Calculated properties

clean (100) surface of tungsten, one impact of a neutral 15 eV He atom, incidence ⊥ surface, top-layer W 1.87 Å off the incident axis, another W 0.60 Å off it at depth 1.5 Å, slab T = 0 K, depth from the top host atom (+ below, − above) by r2SCAN molecular dynamics (remark: one trajectory, not a mean) => E_kin of the slab at 89.5 fs 0.33 eV
clean (111) surface of platinum, one impact of a neutral 14.3 eV Xe atom, impact at 45° to the surface normal on a slab at 0 K, incoming line at perpendicular distances of 1.53 and 1.54 Å from two uppermost Pt atoms, depth positive below the highest host atom and negative above by r2SCAN molecular dynamics (remark: one trajectory, not a mean) => E_kin of the slab at 86.7 fs 1.00 eV, E_kin of the slab at 90.3 fs 1.57 eV, E_kin of the slab at 128.8 fs 2.80 eV, E_kin of the slab at 184.9 fs 2.13 eV, E_kin of the slab at 239.8 fs 1.66 eV, E_kin of the slab at 276.5 fs 2.00 eV
surface-fluorinated monoclinic HfO2(-111) (F areal density 18.3 nm⁻²), one impact of a neutral 15 eV Ar atom, incident along the normal, aimed at a point 0.1 Å from the highest atom, which is F, on a line that passes 0.08 Å from F 1.8 Å above the top and 0.69 Å from Hf at the top, slab at 0 K, depths below the host's highest atom, negative above it by r2SCAN molecular dynamics (remark: the total energy wasn't well conserved; one trajectory, not a mean) => E_kin of the slab at 108.1 fs 5.86 eV, E_kin of the slab at 150.1 fs 5.00 eV
clean (111) surface of copper, one impact of a neutral 25 eV Ar atom, incidence along the surface normal, impact parameters of 1.39 Å and 1.43 Å with respect to two first-layer Cu atoms, surface temperature 0 K, depth counted downward from the top host atom by r2SCAN molecular dynamics (remark: one trajectory, not a mean) => E_kin of the slab at 235.1 fs 5.21 eV
rearranged form of amorphous SiO2 with F, one impact of a neutral 25 eV H atom, incident along the normal, aimed at a point 0.1 Å from the highest Si atom, on a line that passes 0.89 Å from F 0.8 Å above the top and 0.10 Å from Si 0.4 Å below the top, slab at 0 K, depths below the host's highest atom, negative above it by r2SCAN molecular dynamics (remark: one trajectory, not a mean; a learned potential made the glass) => E_kin of the slab at 0.1 fs 0.00 eV, E_kin of the slab at 1 fs 0.00 eV, E_kin of the slab at 2 fs 0.00 eV, E_kin of the slab at 2.9 fs 0.00 eV, E_kin of the slab at 3.8 fs 0.03 eV, E_kin of the slab at 4.9 fs 0.27 eV
Br-Si(100)(2×1) with one Si-Br bond on each dimer atom, one impact of a neutral 25 eV Ar atom, incident along the normal, aimed at a point 0.1 Å from the highest Si atom, on a line that passes 0.77 Å from Br 2.1 Å above the top and 0.10 Å from Si at the top, slab at 0 K, depths below the host's highest atom, negative above it by r2SCAN molecular dynamics (remark: one trajectory, not a mean) => E_kin of the slab at 150.3 fs 8.54 eV, E_kin of the slab at 570.3 fs 4.38 eV
Si0.5Ge0.5(100)-(2×1), with one Cl on each dimer atom, one impact of a neutral 25 eV Ar atom, incident along the normal, aimed at a point 0.1 Å from the middle of the widest gap between the top atoms, on a line that passes 1.85 Å from Ge 1.2 Å below the top and 0.23 Å from Ge 2.5 Å below the top, slab at 0 K, depths below the host's highest atom, negative above it by r2SCAN molecular dynamics (remark: one trajectory, not a mean) => E_kin of the slab at 1.2 fs 0.00 eV, E_kin of the slab at 7.1 fs 0.00 eV, E_kin of the slab at 13 fs 0.00 eV, E_kin of the slab at 19 fs 0.02 eV, E_kin of the slab at 25 fs 0.08 eV, E_kin of the slab at 31.1 fs 0.17 eV
free sheet of graphene, one impact of a neutral 35 eV Ar atom, normal incidence, aimed 0.1 Å from the center of the widest gap in the top layer, impact parameters 1.32 and 1.36 Å to two top-layer C atoms, slab temperature 0 K, depth measured from the topmost host atom (negative above it) by r2SCAN molecular dynamics (remark: one trajectory, not a mean) => E_kin of the slab at 62.7 fs 17.34 eV, E_kin of the slab at 85.6 fs 17.27 eV, E_kin of the slab at 108.9 fs 18.38 eV, E_kin of the slab at 150.5 fs 15.33 eV